Computed values

We ran ωB97M-V//r²SCAN+rVV10 on the etch reaction MnO(s) + 2 Hacac(g) → Mn(acac)2(g) + H2O(g) of bulk MnO (R-3m) (remark: only r2SCAN+rVV10 has a lab check's verdict) and found that its net reaction energy per atom removed is 0.37 eV.

We ran BEEF-vdW on rescaled rev-vdW-DF2 geometries on the Si-terminated NbSi$_{2}$(10-12) surface with one Si atom at 0.4 Å depth replaced by W (remark: the same calculation in rev-vdW-DF2 missed its lab check on pure metals) and found that its energy to replace one silicon atom with tungsten using the elemental solids as reservoirs is 2.69 eV and its energy of segregation from the corresponding site 4.1 Å deep to this site (negative if favorable) is 0.28 eV.

When a substrate-free HfO$_{2}$ film 8 cation layers thick, cut parallel to the (001) plane of the tetragonal P42/nmc crystal (3.6 × 3.6 × 5.2 Å cell setting, bare surfaces, lateral lattice parameters relaxed, areas from the unrelaxed slab) is calculated with r²SCAN+rVV10 (remark: not checked against measurements), the parent bulk phase energy with the monoclinic (P21/c) bulk set to zero is 127.8 meV per cation.

We ran GGA-PBEsol on a kink in the step along [1-11] on the (110) surface of Mo (Im-3m) (unreconstructed, from the vicinal (17 14 -5) surface with kinks 11.7 Å apart and terraces 9.1 Å wide, mean over the Mo atoms with 12 neighbours within 3.25 Å) and found that its displacement Δz from the ideal bulk site along the outward normal of the vicinal surface is 0.04 angstrom, its average bond length change relative to bulk is -0.6 % and its mean energy of the filled d states (E$_{F}$ set to zero) is -2.54 eV.

When a C atom (in C8H13Pt; bonded to 3 H and Pt; C-Pt 2.07 Å) of reacted Pt(MeCp)Me3 (split into C8H13Pt (on Si) and CH3 (on Si)) on pristine (010) facet of Pnma NiSi (smallest lattice constant b) (adsorbate coverage of 0.89 per nm²) is calculated with r²SCAN+rVV10 (remark: the thin slab distorts; the surface is metastable, as it has a lower form; other products may be lower), the C-H bond distance is 1.09 angstrom and the height along the surface normal, measured from the adsorbate-free slab's topmost heavy atom is 2.9 angstrom.

We ran detailed balance with unit sticking on r²SCAN+rVV10//rev-vdW-DF2 on adsorbed MoF$_{6}$ on Si-terminated Mo$_{5}$Si$_{3}$(110) (remark: the same calculation in rev-vdW-DF2 missed its lab check on binding energies) and found that its base-10 logarithm of the desorption rate constant in s⁻¹ at 200 °C is -8.1, its base-10 logarithm of the desorption rate constant in s⁻¹ at 300 °C is -4.1 and its base-10 logarithm of the desorption rate constant in s⁻¹ at 400 °C is -1.3.

We ran r²SCAN + T-matrix and Boltzmann transport on As on N's site in wurtzite GaN (P63mc) (neutral, 1e20 defects/cm³) (remark: this method missed its lab check) and found that its mean phonon scattering rate at 1 THz due solely to defect-induced IFC changes is 0.031 ns⁻¹, its mean phonon scattering rate at 1.5 THz due solely to defect-induced IFC changes is 0.17 ns⁻¹, its mean phonon scattering rate at 2 THz due solely to defect-induced IFC changes is 0.66 ns⁻¹, its mean phonon scattering rate at 3 THz due solely to defect-induced IFC changes is 6.5 ns⁻¹, its mean phonon scattering rate at 4 THz due solely to defect-induced IFC changes is 67 ns⁻¹ and its mean phonon scattering rate at 6 THz due solely to defect-induced IFC changes is 48 ns⁻¹.

When zinc blende GaN with Sb on 8.33% of the cation sites (stress-free, one quasi-random Ga44Sb4N48 cell) is calculated with HSE06 on r²SCAN+rVV10 geometries (remark: not checked against measurements), the VBM relative to wurtzite, aligned at the anions is 0.51 eV and the conduction band minimum relative to that of the wurtzite phase, anion-aligned is -0.10 eV.

When a SiH$_{2}$Cl surface species on C54-TiSi$_{2}$(131) with Si and Ti in the outermost layer (axis lengths a < b < c) is calculated with rev-vdW-DF2 (remark: this method missed its lab check), the formation energy relative to SiH$_{4}$(g), HCl(g) and H$_{2}$(g) is -2.37 eV.

We ran r²SCAN+rVV10//rev-vdW-DF2 on Ru$_{2}$Al$_{3}$ (I4/mmm, No. 139) (remark: not checked against measurements) and found that its Gibbs free energy of formation at 200 °C (harmonic approximation) is -0.731 eV atom⁻¹, its Gibbs free energy of formation at 300 °C (harmonic approximation) is -0.727 eV atom⁻¹ and its Gibbs free energy of formation at 400 °C (harmonic approximation) is -0.722 eV atom⁻¹.

We ran r²SCAN+rVV10 on r²SCAN geometries on Cu_i in a-C:H with 36 at.% H (charge state -1, E$_{F}$ at midgap, averaged over the lowest-energy site of each cell) (remark: not checked against measurements; the glass is a bond-switching model; the glass settled further in some cells) and found that its dissolution energy relative to bulk Cu is 2.60 eV and its insertion energy relative to an isolated Cu atom is -1.53 eV.

We ran optB88-vdW//rev-vdW-DF2 on the reaction cyclo[CH(SiCl2)CHCHCHCH]* → (Cp)* + SiCl2* on Si-terminated Mo3Si(110) (remark: the same calculation in rev-vdW-DF2 missed its lab check; the barrier may be far too high, as the path may not begin at the reactant's lowest pose) and found that its forward activation barrier from the adsorbed reactant is 0.93 eV.

We ran r²SCAN on r²SCAN+rVV10 geometries on the reaction Si-F + H2 → Si-H + HF of one molecule with one Si-F bond in F-doped silicon oxide (SiOF) with 7 at.% F (amorphous Si$_{36}$F$_{8}$O$_{68}$ model) (at one 1.59 Å bond selected for a low transition-state energy, attacked Si coordinated by F (1.59 Å) and three O (1.60, 1.60 and 1.62 Å), leaving F by 1 Si) (remark: the same calculation in r2SCAN+rVV10 missed its lab check on reaction energies; the glass is a bond-switching model) and found that its E$_{products}$ − E$_{reactants}$ (free molecule and empty glass as reactants, byproduct removed to the gas phase) is 1.45 eV.

We ran r²SCAN on r²SCAN+rVV10 geometries on a C atom (bonded to 2 H, C and Al; one of 3 alike) of intact adsorbed AlEt3 on Ru(0001)-(2×2) with 0.25 ML of O in hcp sites (adsorbate coverage of 0.99 per nm²) and found that its initial-state Bader charge of C (no core hole) is -0.59 e, its Q$_{Bader}$ of C (final state, incl. core-hole charge) is -1.31 e and its adsorbate's uptake of Bader electrons in response to core ionisation (overstates the charge transfer) is 0.38.

When Cu on the Ni site at the Σ3 (112)[1-10] symmetric tilt grain boundary of CsCl-type NiAl (areal solute density 1.24 atoms/nm²) is calculated with LAK + Landauer transport (remark: the same calculation in r2SCAN missed its lab check on pure metals' clean boundaries; may not be converged), the solute-induced increase in specific grain boundary resistance is 0.007 fΩ m², the specific resistance is 0.313 fΩ m², the ⟨R⟩, average electron reflection probability is 24.7 % and the Landauer G/A is 0.7878 ×10¹⁵ S/m².

We ran HSE06 on r²SCAN geometries on an O atom (of a hydroxyl; neighbours Zn at 2.01 Å (which has 4 O), Ga at 2.19 Å (5 O), In at 2.21 Å (6 O); H at 0.980 Å; 0.98 Å from the defect) at interstitial H (charge +1; as a hydroxyl; nearest metals Zn at 2.3 Å, In at 2.3 Å, Zn at 2.4 Å, Ga at 2.7 Å and Zn at 3.0 Å) in amorphous In-Ga-Zn oxide (In:Ga:Zn = 2:1:3) (remark: such values missed their lab check; a learned potential made the glass) and found that its ¹⁷O QCC (C_Q) is -4.98 MHz and its quadrupolar asymmetry parameter η$_{Q}$ is 0.47.

We ran ωB97M-V//ωB97X-D3(BJ) on the vapor-phase ligand metathesis of NbI$_{5}$ with SiH$_{2}$Cl$_{2}$ giving NbClI$_{4}$ and SiH$_{2}$ClI (remark: not checked against measurements) and found that its enthalpy change of the reaction at 298 K is 4.8 kJ/mol, its ΔG$_{r}$ at 1 bar and 100 °C is -1.1 kJ/mol, its ΔG$_{r}$ at 1 bar and 200 °C is -3.0 kJ/mol, its ΔG$_{r}$ at 1 bar and 300 °C is -5.1 kJ/mol and its ΔG$_{r}$ at 1 bar and 400 °C is -7.3 kJ/mol.

We ran PBEsol ΔSCF on r²SCAN+rVV10 geometries on a surface Co atom (bonded to H and 7 Si; 0.6 Å below the adsorbate-free surface's top heavy atom) beside reacted SiH(NMe2)3 (split into C6H18N3Si (on Co and Si) and H (on Co)) on clean Si-Co-Si trilayer-terminated CoSi$_{2}$(111) (adsorbate coverage of 0.91 per nm²) (remark: its lab check passed, but had no case like this; other products may be lower) and found that its ΔE$_{B}$(Co 2p3/2) relative to the substrate line is -0.01 eV.

We ran r²SCAN on an In atom (bonded to 4 O; to 5 O without the defect; 2.72 Å from the defect) at interstitial H (charge -1; as H on metal; nearest metals In at 1.9 Å, In at 1.9 Å, In at 2.7 Å, In at 2.7 Å and In at 3.4 Å) in a-In$_{2}$O$_{3}$ (remark: such values missed their lab check, which had only other elements; a learned potential made the glass; usually not the lowest form at this charge; includes a lasting rearrangement of the glass; the sign means little, as η is near 1) and found that its quadrupole coupling constant C_Q of ¹¹⁵In is 278 MHz and its quadrupolar asymmetry parameter η$_{Q}$ is 0.94.

We ran BEEF-vdW on rev-vdW-DF2 geometries on an ordered monolayer of the carboxylic acid C12H24O2 (R-COOH → RCOO* + H*, R = undecyl, H* on a surface anion) on bare α-Al2O3(0001) (3.41 molecules per nm², 2 per cell) (remark: this kind of calculation missed its lab check; such changes were mostly too negative) and found that its change in work function after coating, taken as the vacuum-level step with band bending neglected is -0.84 eV.

When the reaction SiCl2CH3* → CH3* + SiCl2* on Si-terminated MnP-type RhSi(011) (axes b < a < c) is calculated with harmonic transition-state theory on r²SCAN+rVV10//rev-vdW-DF2 (remark: the same calculation in rev-vdW-DF2 missed its lab check on barriers), the log10(k$_{f}$/s⁻¹) at 200 °C is 3.3, the log10(k$_{f}$/s⁻¹) at 300 °C is 4.9, the log10(k$_{f}$/s⁻¹) at 400 °C is 6.1 and the log₁₀(k_−1/s⁻¹), reverse step, per site with θ = 1 for each reacting adsorbate, T = 300 °C is -0.2.

We ran DD-PBE0 on HSE06 geometries on the point defect Mn$_{\mathrm{i}}$ in silicon (Si) (charge +2, spin 5/2, about Td symmetry, nucleus: Si with 4 Si at 2.35 to 2.36 Å, 5.96 Å from the atom with the most spin, mean of 12 alike) and found that its integrated spin magnetization in the atom's Voronoi volume is 0.007 electrons.

When (La, Al) co-substituted perovskite SrTiO$_{3}$ (1 La on Sr sites and 1 Al on Ti sites per 4 formula units) (lowest-energy configuration found, zero stress, space group P2, pseudocubic axes with a ≤ b ≤ c) is calculated with LDA (remark: not checked against measurements), the unit cell parameter a is 3.809 angstrom, the unit cell parameter b is 3.810 angstrom, the c is 3.858 angstrom, the formula unit volume V$_{fu}$ is 55.98 Å³, the mean metal–anion–metal bridging angle between octahedra is 171.1 deg and the maximum lattice angle deviation from 90° is 0.1 deg.

When the point defect F$_{\mathrm{i}}$ in alpha-quartz silicon dioxide (charge -1, atom: F with 1 Si at 1.72 Å, part of the defect) is calculated with PBEsol ΔSCF on r²SCAN geometries (remark: such values missed their lab check, which had only other elements), the F 1s core-level shift with respect to F_O in the +1 charge state is -7.09 eV.